## gas-phase reaction WCl5(CO) → WCl5 + CO
ωB97M-V//PBE0-D3(BJ) results
remark: this method missed its lab check; spin-orbit coupling is treated only roughly
reaction enthalpy for bond cleavage at 298 K: 30.1 kJ mol⁻¹
Gibbs free energy of reaction at 298 K and 1 bar: -13 kJ mol⁻¹
Gibbs free energy of reaction at 500 K and 1 bar: -43 kJ mol⁻¹
Gibbs free energy of reaction at 700 K and 1 bar: -72 kJ mol⁻¹

## gas-phase reaction Ag(hfac)(N2) → Ag(hfac) + N2, hfac: hexafluoroacetylacetonato
ωB97M-V//PBE0-D3(BJ) results
remark: not checked against measurements
reaction enthalpy for bond cleavage at 298 K: 31.2 kJ mol⁻¹
Gibbs free energy of reaction at 298 K and 1 bar: -6 kJ mol⁻¹
Gibbs free energy of reaction at 500 K and 1 bar: -33 kJ mol⁻¹
Gibbs free energy of reaction at 700 K and 1 bar: -60 kJ mol⁻¹

## gas-phase reaction AsH2(nPr) → AsH2 + nPr
ωB97M-V//PBE0-D3(BJ) results
reaction enthalpy for bond cleavage at 298 K: 253.6 kJ mol⁻¹
Gibbs free energy of reaction at 298 K and 1 bar: 200 kJ mol⁻¹
Gibbs free energy of reaction at 500 K and 1 bar: 164 kJ mol⁻¹
Gibbs free energy of reaction at 700 K and 1 bar: 127 kJ mol⁻¹

## gas-phase reaction InMe2F → InMe2 + F
PBE0-D3(BJ) results
remark: not checked against measurements
reaction enthalpy for bond cleavage at 298 K: 493.1 kJ mol⁻¹
ΔS of reaction at T = 298 K and p = 1 bar: 134 J/(mol K)

## gas-phase reaction GaMe2(SiH3) → GaMe2 + SiH3
ωB97M-V//PBE0-D3(BJ) results
remark: not checked against measurements
reaction enthalpy for bond cleavage at 298 K: 288.9 kJ mol⁻¹
Gibbs free energy of reaction at 298 K and 1 bar: 246 kJ mol⁻¹
Gibbs free energy of reaction at 500 K and 1 bar: 216 kJ mol⁻¹
Gibbs free energy of reaction at 700 K and 1 bar: 186 kJ mol⁻¹

## gas-phase reaction BMe2(vinyl) → BMe2 + vinyl
r²SCAN-D4//PBE0-D3(BJ) results
remark: not checked against measurements
reaction enthalpy for bond cleavage at 298 K: 440.8 kJ mol⁻¹

## gas-phase reaction ZnCl2(OMe2) → ZnCl2 + Me2O
ωB97M-V//PBE0-D3(BJ) results
remark: not checked against measurements
reaction enthalpy for bond cleavage at 298 K: 68.6 kJ mol⁻¹
Gibbs free energy of reaction at 298 K and 1 bar: 29 kJ mol⁻¹
Gibbs free energy of reaction at 500 K and 1 bar: 1 kJ mol⁻¹
Gibbs free energy of reaction at 700 K and 1 bar: -26 kJ mol⁻¹

## gas-phase reaction HfCl3(OtBu) → HfCl2(OtBu) + Cl
r²SCAN-D4//PBE0-D3(BJ) results
remark: not checked against measurements
reaction enthalpy for bond cleavage at 298 K: 511.6 kJ mol⁻¹

## gas-phase reaction Ti(NH2)(NMe2)3 → Ti(NMe2)3 + NH2
ωB97M(2)//PBE0-D3(BJ) results
remark: not checked against measurements
reaction enthalpy for bond cleavage at 298 K: 385.5 kJ mol⁻¹

## gas-phase reaction Cu(acac)(py) → Cu(acac) + pyridine, acac: acetylacetonato, py: pyridine
PBE0-D3(BJ) results
remark: this method missed its lab check
reaction enthalpy for bond cleavage at 298 K: 130.6 kJ mol⁻¹
ΔS of reaction at T = 298 K and p = 1 bar: 158 J/(mol K)

## gas-phase reaction ScCp2(NEtMe) → ScCp2 + NEtMe
PBE0-D3(BJ) results
remark: not checked against measurements
reaction enthalpy for bond cleavage at 298 K: 294.5 kJ mol⁻¹
ΔS of reaction at T = 298 K and p = 1 bar: 219 J/(mol K)

## gas-phase reaction MgCpCl → MgCp + Cl
ωB97M(2)//PBE0-D3(BJ) results
remark: not checked against measurements
reaction enthalpy for bond cleavage at 298 K: 461.0 kJ mol⁻¹

## gas-phase reaction Te(OtBu)2 → Te(OtBu) + OtBu
PBE0-D3(BJ) results
remark: not checked against measurements
reaction enthalpy for bond cleavage at 298 K: 229.8 kJ mol⁻¹
ΔS of reaction at T = 298 K and p = 1 bar: 197 J/(mol K)

## gas-phase reaction MoF2Cl3 → MoF2Cl2 + Cl
ωB97M(2)//PBE0-D3(BJ) results
reaction enthalpy for bond cleavage at 298 K: 228.9 kJ mol⁻¹

## gas-phase reaction IrCl4 → IrCl3 + Cl
ωB97M(2)//PBE0-D3(BJ) results
remark: not checked against measurements; a ground state's spin is unsure
reaction enthalpy for bond cleavage at 298 K: 220.3 kJ mol⁻¹

## gas-phase reaction MoCl(NMe2)4 → MoCl(NMe2)3 + NMe2
ωB97M(2)//PBE0-D3(BJ) results
remark: not checked against measurements
reaction enthalpy for bond cleavage at 298 K: 188.8 kJ mol⁻¹

## gas-phase reaction B(CF3)Cl2 → BCl2 + CF3
PBE0-D3(BJ) results
remark: not checked against measurements
reaction enthalpy for bond cleavage at 298 K: 396.6 kJ mol⁻¹
ΔS of reaction at T = 298 K and p = 1 bar: 169 J/(mol K)

## gas-phase reaction Si(OMe)3(OiPr) → Si(OMe)2(OiPr) + OMe
CCSD(T)//PBE0-D3(BJ) results
remark: not checked against measurements
reaction enthalpy for bond cleavage at 298 K: 525.9 kJ mol⁻¹

## gas-phase reaction GeMe3(GeH3) → GeMe3 + GeH3
CCSD(T)//PBE0-D3(BJ) results
reaction enthalpy for bond cleavage at 298 K: 301.5 kJ mol⁻¹

## gas-phase reaction SnH2(NMe2)2 → SnH2(NMe2) + NMe2
ωB97M(2)//PBE0-D3(BJ) results
remark: not checked against measurements
reaction enthalpy for bond cleavage at 298 K: 252.3 kJ mol⁻¹

## gas-phase reaction PdCp2 → PdCp + Cp
r²SCAN-D4//PBE0-D3(BJ) results
remark: not checked against measurements; a ground state's spin is unsure; a structure keeps a stray imaginary mode
reaction enthalpy for bond cleavage at 298 K: 268.6 kJ mol⁻¹

## gas-phase reaction BiBr3 → BiBr2 + Br
r²SCAN-D4//PBE0-D3(BJ) results
remark: not checked against measurements
reaction enthalpy for bond cleavage at 298 K: 251.3 kJ mol⁻¹

## gas-phase reaction Ta(NEt)(NEtMe)3 → Ta(NEt)(NEtMe)2 + NEtMe
ωB97M-V//PBE0-D3(BJ) results
remark: not checked against measurements
reaction enthalpy for bond cleavage at 298 K: 379.3 kJ mol⁻¹
Gibbs free energy of reaction at 298 K and 1 bar: 315 kJ mol⁻¹
Gibbs free energy of reaction at 500 K and 1 bar: 270 kJ mol⁻¹
Gibbs free energy of reaction at 700 K and 1 bar: 226 kJ mol⁻¹

## gas-phase reaction Zn(SiH3)2 → Zn(SiH3) + SiH3
r²SCAN-D4//PBE0-D3(BJ) results
reaction enthalpy for bond cleavage at 298 K: 261.2 kJ mol⁻¹